Simulation summary

[HSE06] LuAlB2O6 (R-3, #148), Sn incorporated on the Al sublattice, 1 in every 4 substituted: substitutional energy = 6.60 eV
[PET-OMAD-S (machine-learned potential)] PtSbSe (P2_13, #198), Bi incorporated on the Sb sublattice, 1 in every 16 substituted: substitutional energy = 0.21 eV
[PBEsol] ZrRh2Cu (Fm-3m), Co substituting for Cu, 1 in 8: substitutional energy = 0.66 eV
[HSE06] GaAl3N3P (Cm, #8), Si incorporated on the Ga sublattice, 1 in every 4 substituted (remark: doubtful: it includes the strain energy of another functional's geometry): substitutional energy = 1.40 eV
[r2SCAN] MgCdZnSe3 (P3m1, #156), I incorporated on the Se sublattice (next to 1 Cd and 3 Mg), 1 in every 12 substituted: substitutional energy = 1.97 eV
[HSE06] Y2PtAl6Ge4 (R-3m, #166), As incorporated on the Ge sublattice (7-fold site), 1 in every 16 substituted (remark: doubtful: it includes the strain energy of another functional's geometry): substitutional energy = -0.39 eV
[HSE06] LaYGeSe (R3m, #160), P incorporated on the Ge sublattice, 1 in every 7 substituted (remark: doubtful: it includes the strain energy of another functional's geometry): substitutional energy = -2.03 eV
[LDA] silver selenate (Ag2SeO4) (Fddd, #70), Zn incorporated on the Ag sublattice, 1 in every 8 substituted (remark: doubtful: it includes the strain energy of another functional's geometry): substitutional energy = -1.48 eV
[optB88-vdW] BaPtZn (P6_3/mmc, #194), Cd incorporated on the Zn sublattice, 1 in every 12 substituted (remark: doubtful: it includes the strain energy of another functional's geometry): substitutional energy = 0.37 eV
[PBEsol] TbIrSi3 (I4mm, #107), Ni incorporated on the Ir sublattice, 1 in every 5 substituted: substitutional energy = 0.74 eV
[MACE-MPA-0 (machine-learned potential)] Zr4GaSi (I422), In substituting for Ga, 1 in 4: substitutional energy = 1.36 eV
[rVV10] CaPd2Sb (Pnma, #62), Ba incorporated on the Ca sublattice, 1 in every 8 substituted (remark: doubtful: it includes the strain energy of another functional's geometry): substitutional energy = 0.08 eV
[r2SCAN-L] G-phase MnAl12, Si incorporated on the Mn sublattice, 1 in every 4 substituted (remark: doubtful: it includes the strain energy of another functional's geometry): substitutional energy = 3.67 eV
[r2SCAN] Rb2KTlBr4 (P2/m, #10), Cl incorporated on the Br sublattice (next to 2 K, 3 Rb and 1 Tl), 1 in every 16 substituted: substitutional energy = -0.25 eV
[PBEsol] ScZrTi2P2 (I4mm), As substituting for P (next to 4 Sc, 4 Ti and 1 Zr), 1 in 10: substitutional energy = 0.54 eV
[PBEsol] Sr3IrN3 (P63/m), C substituting for N, 1 in 12: substitutional energy = 1.66 eV